DFT results

tetragonal InLiO$_{2}$, +1% [001] uniaxial strain / PBEsol / lowest optical phonon frequency at Γ (imaginary shown as negative): 124.5 cm-1
InGa3Se4 in P3m1 / PBE+D3(BJ) / lowest optical phonon frequency at Γ (imaginary shown as negative): 19.57 cm-1
lead aluminum tin oxide PbAl$_{2}$SnO$_{6}$ in R32 / MACE-MPA-0 (machine-learned potential) / lowest optical phonon frequency at Γ (imaginary shown as negative): -206.0 cm-1
SnGe$_{2}$SiO$_{8}$ in Cmm2 / PET-OMat-S (machine-learned potential) / lowest optical phonon frequency at Γ (imaginary shown as negative): 129.7 cm-1
cobalt nickel silicide Co$_{2}$NiSi$_{6}$ in P$\bar{3}$m1, -3.6% equibiaxial strain in (0001) / r2SCAN / lowest optical phonon frequency at Γ (imaginary shown as negative): 131.2 cm-1
S in P3221, +1.5% biaxial strain in the (0001) plane, other dimensions held / rev-vdW-DF2 / lowest optical phonon frequency at Γ (imaginary shown as negative): 18.36 cm-1
calcium nitride Ca$_{2}$N in R$\bar{3}$m / r2SCAN+rVV10 / lowest optical phonon frequency at Γ (imaginary shown as negative): 175.3 cm-1
ordered Hf$_{0.5}$Ti$_{0.5}$S$_{2}$ in P$\bar{3}$m1, -1% equibiaxial strain in (0001) / r2SCAN+D3(BJ) / lowest optical phonon frequency at Γ (imaginary shown as negative): 29.93 cm-1
PbGa2Te4, sheet / PET-MAD-S 1.6 (machine-learned potential) / lowest optical phonon frequency at Γ (imaginary shown as negative): -37.98 cm-1
lithium tantalum oxide LiTaO$_{3}$ in Amm2 / PBE / lowest optical phonon frequency at Γ (imaginary shown as negative): -151.6 cm-1 / mean electronic dielectric constant ε$_{∞}$: 4.581 / static refractive index n(0) averaged over directions: 2.140 [lab value: LiTaO3 (R3c): electronic permittivity = 4.73 (single crystal, at 500 nm, in the basal plane, square of index near 500 nm, not long-wavelength limit), refractive index = 2.18]
LuTe3, sheet / PET-OMat-S (machine-learned potential) / lowest optical phonon frequency at Γ (imaginary shown as negative): 21.98 cm-1
LaTiTaO6 in P312 / PBE / lowest optical phonon frequency at Γ (imaginary shown as negative): -35.87 cm-1 / mean electronic dielectric constant ε$_{∞}$: 4.934 / static refractive index n(0) averaged over directions: 2.221 / birefringence Δn (n$_{e}$ − n$_{o}$): -0.246
CdI2-type HfSe$_{2}$ / LDA / lowest optical phonon frequency at Γ (imaginary shown as negative): 92.95 cm-1
Co-Ag-Cu compound CoAgCu$_{4}$ in Cm / PET-OMat-S (machine-learned potential) / lowest optical phonon frequency at Γ (imaginary shown as negative): 112.6 cm-1
silver gold telluride AgAuTe in Cmcm / PBEsol / lowest optical phonon frequency at Γ (imaginary shown as negative): 23.63 cm-1
VTaSe4 in Cmmm / PET-OMat-S (machine-learned potential) / lowest optical phonon frequency at Γ (imaginary shown as negative): 18.09 cm-1